compound  symmetry  system  functional  remark  result  experiment
Bi4ZnLa2  P-4m2  -  r²SCAN  -  second-highest principal plasma energy divided by the highest 1; solar-weighted absorptance of a planar surface 47 %; daylight transmittance at a film thickness of 10 nm 25 %; quasi-static Q_LSPR (−ε1/ε2) at 633 nm 0.00; R(633 nm) 47 %; difference in reflectivity between polarization directions at a wavelength of 633 nm 0 points  -
Y4CoCu3  Pm  (10-2) surface  r²SCAN  -  surface formation energy 1.21 J m⁻²  -
AlZnSbTe  Pmm2  -  HSE06  -  enthalpy of formation -0.40 eV/atom  -
CdAg2GeTe4  I-4  -  HSE06  -  enthalpy of formation -0.27 eV/atom  -
GaMg2CuTe4  I-42m  -  HSE06  -  calculated minimum direct band gap 1.94 eV  -
Au3La3Sb4  I-43d  -  r2SCAN+rVV10  -  shear modulus G 43 GPa; elastic modulus (E) 109 GPa  -
LiSiBO4  I-4  -  G₀W₀@r2SCAN  -  calculated lowest direct G₀W₀ quasiparticle gap including SOC 10.80 eV; calculated G₀W₀+SOC gap difference Eg(direct) − Eg(fundamental) 0.53 eV  -
Ag5Cr2F12  C2/m  -  Meep, on r2SCAN with the gap of HSE06  -  WGP ER (λ = 193 nm) 4.3 dB; wire-grid polarizer transmittance at 193 nm 66 %  -
(010)-oriented ZnCdSb2 surface  P2_12_12_1  -  r2SCAN+rVV10  -  surface formation energy 0.50 J m⁻²  -
(20-1)-oriented RuGe2 surface  C2/m  -  r²SCAN  -  workfunction 4.86 eV  -
Sn7GeO16  Immm  -  r²SCAN  -  calculated band gap Eg 1.75 eV  -
Zn4MgSe5  I-4  -  r2SCAN+rVV10  -  bulk modulus K 64 GPa  -
Hg4Se3S  P-4m2  -  r2SCAN+rVV10  only rough, in a semimetal  second-highest principal plasma energy divided by the highest 1  -
AuAsO4  C2/c  -  HSEsol  -  calculated band gap Eg 3.86 eV  -
TiMn2O4  Imma  -  r2SCAN+U  -  minimum optical vibrational frequency 53 1/cm  -
Zn5Cu2Ru  I4/mmm  -  r²SCAN  -  density 8.91 g/cc; ΔE vs. competing phases 6 meV/atom; cohesive energy per atom 2.82 eV/atom; DOS at the Fermi level 0.31 per eV per atom  -
InCo2Y2  Cmmm  -  r²SCAN  -  magnetization M 0.00 Bohr magnetons per atom  -
BaLi2GeSe4  I-42m  -  HSE06  -  magnetization M 0.00 Bohr magnetons per atom  -
(213)-oriented Si2BAs surface  I-42d  -  r2SCAN+rVV10  may be polar  surface formation energy 1.72 J m⁻²  -
MoW3Se8  P-6m2  -  r2SCAN+rVV10  -  enthalpy of formation -0.65 eV/atom  -
Al2SbP  I-42d  -  AMSET without the carriers' screening of phonons (r2SCAN's bands fitted to HSE06's, with spin-orbit coupling)  -  ratio of POP to total scattering rate for holes in the pristine crystal at T = 900 K 83 %; best-to-worst-axis S²σ ratio at 900 K from AMSET, at the hole concentration that maximises the best-axis S²σ 1.3; p-type PF_max (AMSET, best axis, 900 K) 46.1 μW/(cm K²); AMSET electrical conductivity at 900 K for a hole concentration of 10¹⁹ cm⁻³ 33 S/cm; μh (p = 10¹⁹ cm⁻³, 900 K, AMSET) 20 cm² V⁻¹ s⁻¹  -
VK3O4  P2_13  -  r²SCAN  -  enthalpy of formation -2.35 eV/atom  -
ScB3O6  C2  -  phonons at Γ and the response to a field (r2SCAN+rVV10)  -  static permittivity entered in the AMSET transport calculation 6.9; effective polar-optical-phonon (POP) energy 71 meV  -
(021)-oriented AlZnCa3 surface  Cmcm  -  r2SCAN+rVV10  perhaps lowered by a distortion  surface formation energy 0.68 J m⁻²  -
GaY2Te  R-3m  temperature: 300, mass of: Te, mass: 300.0  Boltzmann equation in r2SCAN, with Te's mass set to 300  without scattering by electrons; metallic, and in good metals electrons carry most of the heat; the lattice part leaves out scattering by electrons, so may be too high  r2SCAN lattice thermal conductivity κ_lat in the b direction at room temperature from the Boltzmann transport equation with one element's mass altered 4.21 W/(m K); κph ∥ c (300 K, phonon BTE, DFT-r2SCAN, modified mass for one element) 5.07 W/(m K)  -
OsTaTi4  C2/m  -  r²SCAN  -  density 9.52 g/cc; ΔE vs. competing phases 14 meV/atom; cohesive energy per atom 6.08 eV/atom; DOS at the Fermi level 1.03 per eV per atom  -
(110)-oriented L12 Tl3Y surface  -  -  r²SCAN  -  workfunction 3.80 eV  -
C40 TaSi2  -  -  isotropic Eliashberg theory in r2SCAN  -  r2SCAN superconducting transition temperature from isotropic Eliashberg theory 0.3 K  superconducting temperature 0.353 K
Ti3Ca2O8  C2/m  -  Boltzmann equation in r2SCAN  -  wave-like tunneling fraction of the lattice thermal conductivity at room temperature from the Boltzmann transport equation with r2SCAN 25.93 %; max-to-min anisotropy ratio of the phonon thermal conductivity at room temperature from r²SCAN BTE calculations 1.20; 300 K lattice thermal conductivity (LTC) in the lowest-κ direction from r2SCAN Boltzmann transport calculations 2.77 W/(m K); mean relative phonon linewidth at room temperature (BTE, r2SCAN) 7.12 %; average lattice thermal conductivity at room temperature (r2SCAN) 3.06 W/(m K)  -
Ga4CuPt  P4/mmm  start: PBEsol  G₀W₀@PBEsol  -  inelastic lifetime τ of 2 eV electrons from PBEsol-based G0W0 13.2 fs; inelastic mean free path λ for electrons at 2 eV from one-shot GW with a PBEsol starting point 12.5 nm; PBEsol+G0W0 quasiparticle lifetime of holes 2 eV below the Fermi level 9.4 fs; hole IMFP at 2 eV from PBEsol-based G0W0 7.5 nm; inelastic mean free path λ for electrons at 5 eV from one-shot GW with a PBEsol starting point 3.1 nm  -
CdHgMg2Se4  I-42m  gap: HSE06, wavelength: 589, thickness: 500  r2SCAN with spin-orbit coupling, by independent particles and with the shift to HSE06's gap, where absorption reaches 1 per μm  -  photon energy at which the absorption coefficient reaches 1 μm⁻¹ with spin-orbit coupling 1.95 eV  -
Y3Mg2Zn9  Immm  -  Meep, on r2SCAN+rVV10  -  WGP ER (λ = 365 nm) 24.4 dB; wire-grid polarizer transmittance at 365 nm 66 %  -